Simulation summary

compound; symmetry; system; theory; remark; result
amorphous HfO2 with 6.7 OH/nm²; -; "reaction [C4H10O3Si]H* + HfCp(NMe2)3 → [C4H10O3Si]Hf(C5H5)(NMe2)2* + HNMe2 (HfCp(NMe2)3 = (cyclopentadienyl)tris(dimethylamido)hafnium) at a full inhibitor layer of butyltrihydroxysilane (bound by Si(nBu)(OH)3 + OH* → SiC4H11O3* + H2O; 4.2 per nm²), less one molecule per cell,, 1.19 nm² cell, gas at 10 Pa"; transition-state theory on HSE06-D3(BJ)//r2SCAN+rVV10; "not checked against measurements; an unconfirmed saddle; one patch of a glass that a learned potential made; the reference layer relaxed to a lower form; the separated products may be too high; with estimated vibrations"; "log10 of the net turnover frequency in s⁻¹ at 150 °C, neglecting competing reactions 3.6; log10 of the net turnover frequency in s⁻¹ at 250 °C, neglecting competing reactions 2.1; log10 of the net turnover frequency in s⁻¹ at 350 °C, neglecting competing reactions 1.1"
an isolated pair of neutral V and Lu atoms; -; lowest electronic state found, spin-unrestricted; scalar-relativistic Hartree-Fock; unlike r2SCAN's; "net number of unpaired spins at a separation of 1.2 Å 4; net number of unpaired spins at a separation of 1.3 Å 4; net number of unpaired spins at a separation of 1.4 Å 4; net number of unpaired spins at a separation of 1.5 Å 6; net number of unpaired spins at a separation of 1.6 Å 6; net number of unpaired spins at a separation of 1.8 Å 6"
one Rh atom on free-standing pristine monolayer 1H-MoS2; -; at the transition state for passing through; r2SCAN+rVV10; -; "magnitude of z relative to the sheet midplane 0.64 Å; Bader charge of Rh 0.12 e; Hirshfeld spin population of Rh, N↑ − N↓ 0.32 μB; total spin moment M_tot 1 μB; r_min(Rh–S) 2.26 Å; r_min(Rh–Mo) 2.44 Å"
monoclinic gallia; -; Ce_{Ga}, on the 4i site with 6 O neighbours at a mean 2.00 Å; DD-RSH-CAM; -; "nearest-neighbour Ce–O distance, charge state +1 2.13 Å; Ce dopant offset from the lattice site at q = +1 0.20 Å; nearest-neighbour Ce–O distance, charge state 0 2.23 Å; Ce dopant offset from the lattice site at q = 0 0.25 Å"
NbNiP; Pnma; r2SCAN structure, axes b < a < c; LAK; -; "ballistic conductance per unit area across the (001) plane 0.189 ×10¹⁵ S/m²; ballistic conductance per unit area across the (100) plane 0.170 ×10¹⁵ S/m²; ballistic conductance per unit area across the (010) plane 0.173 ×10¹⁵ S/m²; ballistic conductance per unit area across the (110) plane 0.176 ×10¹⁵ S/m²; ballistic conductance per unit area across the (101) plane 0.187 ×10¹⁵ S/m²; ballistic conductance per unit area across the (011) plane 0.178 ×10¹⁵ S/m²"
bare Mo(110) surface; -; "reaction MoCp2H2 → MoH(C5H5)2* + H* (MoCp2H2 = bis(cyclopentadienyl)dihydridomolybdenum) at a full inhibitor layer of (dimethylamino)trimethylsilane (bound by SiMe3(NMe2) → SiC5H14N* + ½ H2; 2.0 per nm²), 1.54 nm² cell"; optB88-vdW//r2SCAN+rVV10; "not checked against measurements; the inhibitors move aside, over an unknown barrier; the top may be a constrained point on the way into the layer"; "saddle-point energy relative to the isolated reactants 0.22 eV; change in transition-state energy on inhibition, inhibited minus uninhibited, most favourable site on each surface 2.97 eV"
bulk SiGe (F-43m) in which Al substitutes for 6.25% of the Ge (N_Al = 1.5×10²¹ cm⁻³); -; ordered alloy, periodic array of neutral dopants, at the undoped r2SCAN lattice, no spin-orbit coupling; LAK on r2SCAN geometries; not checked against measurements; "zone-folding-corrected Fermi velocity ratio vF(doped)/vF(undoped band) 0.98; fraction of spectral weight remaining in the unfolded band at the Fermi surface (FS) 83 %; Al-derived fraction of the band at the Fermi level EF 5.2 %; host band weight on the substitution site before doping (at the Fermi surface) 3.6 %"
the gas-phase dissociative electron attachment e⁻ + Ti(NMe2)2 → Ti(NMe2)⁻ + NMe2; -; -; PBE0-D3(BJ)//ωB97X-D3(BJ); not checked against measurements; thermochemical threshold Eth(0 K) 2.86 eV
an adlayer of CO on W(110); -; 1.14 nm² cell; rev-vdW-DF2; -; E_ads per adsorbate at 14.1 nm⁻² (average, negative = bound) -1.79 eV
NiCl2 (10-14) surface; -; reaction Ni(CH3CN)* + 2 Cl* → Ni vacancy + NiCl2(CH3CN)(g) at a top Ni atom (originally bonded to 5 Cl), 1.44 nm² cell; RPBE//r2SCAN+rVV10; not checked against measurements; energy to desorb the etch product 1.16 eV
monoclinic zirconium oxide; No. 14; La_{Zr}, charge +1, spin 1, about C1 symmetry, nucleus: Zr with 7 O at 2.05 to 2.21 Å, 2.05 Å from the atom with the most spin; HSE; a lower, rearranged state exists; "quadrupolar coupling constant of ⁹¹Zr 13.8 MHz; asymmetry parameter η 0.63; ∫(ρ↑ − ρ↓) dV over the atom's Voronoi cell -0.028 electrons; s-projected spin magnetization within the atom's PAW sphere -0.004 electrons; site-projected net spin of p character (PAW sphere) -0.001 electrons; d-projected spin magnetization within the atom's PAW sphere -0.022 electrons"
rock-salt MgO; -; (111) film clamped to the lattice of TiN, space group R-3m, pseudocubic axes a ≤ b ≤ c, single domain at 0 K and fixed strain; DFT-LDA; "not checked against measurements; functionals give different space groups; r2SCAN+rVV10 misses the rise in permittivity seen in real (Be,Mg)O films"; "⟨εs⟩ 9.55; static relative permittivity along the film normal 9.54; static dielectric constant along a 9.55; static permittivity in the b direction 9.55; static εr along c 9.55"
β-silicon nitride; No. 176; H_{N}, 2c (on the threefold axis) N site, charge +2; r²SCAN; rough, as a distortion around the defect is nearly unstable; "minimum principal value of the onsite force-constant tensor Φii of the hydrogen atom 3.0 eV/Å²; on-site force constant of H along the intermediate principal axis 4.5 eV/Å²; on-site force constant of H along the stiffest direction 4.7 eV/Å²"
Mn–La pair (neutral atoms, isolated); -; lowest electronic state found, relative to the separate atoms; scalar-relativistic PBE0; not checked against measurements; "interaction energy at a separation of 1.3 Å 30.46 eV; interaction energy at a separation of 1.4 Å 18.05 eV; interaction energy at a separation of 1.5 Å 10.40 eV; interaction energy at a separation of 1.6 Å 5.592 eV; interaction energy at a separation of 1.8 Å 1.166 eV; interaction energy at a separation of 2 Å -0.274 eV"
low-density amorphous InGaZnO4 (5.53 g/cm³); -; "O atom (neighbours Ga at 1.81 Å (which has 4 O), Zn at 1.99 Å (4 O), In at 2.06 Å (4 O); 1.8 Å from the defect) at an O vacancy (charge +2; the missing O was bonded to 3 In and 1 Ga; nearest metals Ga at 2.1 Å, In at 2.4 Å, In at 2.4 Å, In at 2.6 Å and In at 3.1 Å)"; HSE06 ΔSCF on r2SCAN geometries; "not checked against measurements; a learned potential made the glass; without the cell's charged background, about 0.2 eV higher per unit of positive charge"; O 1s XPS binding energy shift vs. the mean over O atoms in the defect-free film 0.90 eV
otherwise H-passivated Si(110) surface; -; reaction GeCl4(g) → GeCl3* + Cl* (dissociative adsorption) at two top atoms that surface each other across a trough (bare Si and bare Si), 1.25 nm² cell; rev-vdW-DF2//r2SCAN+rVV10; not checked against measurements; "ΔE_ads before reaction (negative if bound) -0.37 eV; ΔE_rxn from the separated reactants to the product -2.99 eV"
single gas-phase pair of neutral Sc atoms; -; lowest electronic state found, relative to the separate atoms; scalar-relativistic MP2; not checked against measurements; "interaction energy at a separation of 0.25 Å 5383.6 eV; interaction energy at a separation of 0.3 Å 3536.3 eV; interaction energy at a separation of 0.35 Å 2410.8 eV; interaction energy at a separation of 0.4 Å 1689.3 eV; interaction energy at a separation of 0.45 Å 1219.0 eV; interaction energy at a separation of 0.5 Å 907.1 eV"
reaction NH2* + O* → NH* + OH* on Al-terminated Al3Ta(110); -; -; r2SCAN+rVV10//rev-vdW-DF2; the same calculation in rev-vdW-DF2 missed its lab check; barrier height from the separately adsorbed reactants 1.22 eV
oxygen vacancy near the a-SiO2/a-InGaZnO4 interface (model 2); -; 2.3 Å into the amorphous InGaZnO4 from interface 1; TASK; "one site in one model; a metastable level in HSE06; includes a wider rearrangement of the stack; the same calculation in HSE06 missed its lab check"; +1/0 CTL referenced to the VBM of amorphous InGaZnO4 1.34 eV
interstitial carbon just below the Al/Co-terminated (110) surface of CoAl; -; 1.5 C atoms/nm², most stable site 2.15 to 4.3 Å deep; rev-vdW-DF2; a whole plane shifted sideways, so it may depend on the slab's size; "C local vibrational mode (LVM) frequency, lowest of three, host frozen 581 cm^-1; frequency ν of the second stiffest of the three localized C modes with the host held fixed 601 cm^-1; C vibrational frequency (highest of three modes, frozen lattice) 819 cm^-1"
cleavage of the W–O bond by HF in water for the WO2(OH)-OWO2OH cluster model of WO3; -; 3 further explicit waters, etchant at 1 mol/L, a path on which the metal first binds the new group; ωB97M-V/C-PCM//B3LYP-D4; "this method missed its lab check; includes the metal's uptake of water; the metal may hold too few waters; forms with a further bridge, which can be much lower, were left out"; "G_rel of the reactant complex (RC) at 25 °C, with the infinitely separated reactants set to zero -24.9 kJ/mol; G(intermediate) − G(separated reactants) at 25 °C (bond intact, new non-aqua ligand on the metal) -71.9 kJ/mol; Gibbs energy of the W–O cleavage transition state (TS2) at 25 °C measured from the reactants at infinite separation -18.9 kJ/mol; relative free energy of the product complex (PC) at 25 °C, with the sum of the isolated reactants set to zero -12.2 kJ/mol"
Fe–Sb pair (neutral atoms, isolated); -; lowest electronic state found; scalar-relativistic r2SCAN; -; "HOMO energy at 1.3 Å -4.51 eV; HOMO energy at 1.4 Å -4.45 eV; HOMO energy at 1.5 Å -4.52 eV; HOMO energy at 1.6 Å -4.75 eV; HOMO energy at 1.8 Å -4.72 eV; HOMO energy at 2 Å -4.96 eV"
the gas-phase dissociative ionization e⁻ + SnHBr → SnBr⁺ + H + 2 e⁻; -; -; PBE0-D3(BJ)//ωB97X-D3(BJ); not checked against measurements; thermochemical threshold Eth(0 K) 9.52 eV
amorphous indium gallium zinc oxide with an atomic ratio of In:Ga:Zn = 1:1:4; -; "Zn atom (bonded to 4 O; 2.64 Å from the defect) at interstitial H (charge -1; as a hydroxyl; nearest metals Ga at 2.5 Å, Zn at 2.6 Å, Zn at 2.6 Å, In at 2.6 Å and Zn at 2.7 Å)"; r²SCAN; "not checked against measurements; a learned potential made the glass; it may ionize in a larger cell; metals trap two of the electrons, and in HSE06 such forms are almost never as stable as charge +1; without the cell's charged background, about 0.2 eV higher per unit of positive charge; with the core hole its sign may differ"; "initial-state Zn 1s binding energy relative to the average for zinc in the defect-free film 0.38 eV; Zn 1s binding energy shift without final-state effects, relative to the same atom in the absence of the defect -0.10 eV"
B–Mn pair (neutral atoms, isolated); -; lowest electronic state found; scalar-relativistic r2SCAN; -; "HOMO energy at 0.8 Å -3.45 eV; HOMO energy at 0.9 Å -3.47 eV; HOMO energy at 1 Å -3.77 eV; HOMO energy at 1.1 Å -4.14 eV; HOMO energy at 1.2 Å -4.29 eV; HOMO energy at 1.3 Å -4.33 eV"
a-SiC:H with 42 at.% H (modeled as Si40C44H60); -; reaction Si-H + H2 → Si-H + H2 of one molecule with one Si-H bond, at one 1.48 Å bond picked as typical, with the attacked Si bonded to H at 1.48, C at 1.85, C at 1.87 and C at 1.89 Å, and the leaving H to 1 Si; r2SCAN on r2SCAN+rVV10 geometries; "barely checked against measurements; the glass is a bond-switching model; other bonds change too; probably about 0.2 eV too low, to judge by coupled cluster on molecules"; "transition-state energy relative to the gas-phase molecule and pristine glass 2.79 eV; ΔE‡ relative to the molecule's lowest minimum beside the bond 2.79 eV"
inward diffusion of O at the Ru(0001) surface; -; 1.7 O atoms/nm², from its most stable site on the surface to that up to 2.15 Å deep; BEEF-vdW + harmonic transition-state theory on rescaled rev-vdW-DF2 geometries and vibrations; -; "log₁₀(k/s⁻¹) at 200 °C -28.8; log₁₀(k/s⁻¹) at 300 °C -21.5; log₁₀(k/s⁻¹) at 400 °C -16.4"
the reaction CH2NC* → CH2* + CN* on Si-terminated NiSi2(111); -; -; harmonic transition-state theory on rev-vdW-DF2; this method missed its lab check on barriers; "log10(kf/s⁻¹) at 200 °C 3.4; log10(kf/s⁻¹) at 300 °C 5.3; log10(kf/s⁻¹) at 400 °C 6.6; log10 of the reverse rate coefficient in s⁻¹ per surface site at 300 °C, for unit coverages of the reacting species 3.3"
gaseous ZrF4(thf)⁻; -; doublet, anion of: tetrafluoro(tetrahydrofuran)zirconium; ωB97X-D3(BJ); the ion is at best metastable; "maximum Hirshfeld spin population on a single F atom 0.04; Hirshfeld spin population on the tetrahydrofuran ligand 0.04"
one V atom on free-standing monolayer h-BN with a single N vacancy; -; where it lands from above, in a periodic sheet of 71 atoms; r2SCAN+rVV10; -; "ε_HOMO relative to E_vac on the atom's side -3.69 eV; E_LUMO − E_vac (atom side) -2.23 eV"
the aqueous equilibrium [Ge(OH)4] + C6H8O7 ⇌ [Ge(C6H6O7)(OH)2(H2O)] + H2O; -; ligand, in any protonation state: citrate; ωB97M-V/C-PCM//B3LYP-D4 with no outer waters; not checked against measurements, and ωB97M-V/SMD's mean absolute error on binding constants is 8.1 log units; log_10 K (25 °C) -2.6
unpassivated, adsorbate-free Si(001) surface, 2×1; -; "reaction PH3(g) → PH2* + H* (dissociative adsorption; PH2 goes to the Si atom and H to the Ge atom) at neighbouring atoms of two dimers in one row (bare Si and bare Ge), 2.36 nm² cell"; transition-state theory on RPBE//r2SCAN+rVV10; "r2SCAN+rVV10 missed its lab check on barriers; a state with two lone dangling bonds may have a lower, spin-polarized form"; "log10(rate/s⁻¹) per free site from the gas at 1 Torr, 800 °C 2.3; log10(rate/s⁻¹) per free site from the gas at 1 Torr, 1000 °C 2.4; log10 of the surface reaction rate constant in s⁻¹, starting from the adsorbed state, at 400 °C 8.6; log10 of the surface reaction rate constant in s⁻¹, starting from the adsorbed state, at 600 °C 9.5; log10 of the surface reaction rate constant in s⁻¹, starting from the adsorbed state, at 800 °C 10.0; log10 of the surface reaction rate constant in s⁻¹, starting from the adsorbed state, at 1000 °C 10.5"